DFT results

optB88-vdW run on MoSeTe in P-6m2, Bi substituting for Te, 1 in 8 (remark: doubtful: it includes the strain energy of another functional's geometry) finished: substitution energy = 1.36 eV
SevenNet-l3i5 (machine-learned potential) run on ZrNbO4 in P-4m2, P substituting for O (next to 2 Nb), 1 in 16 finished: substitution energy = 4.55 eV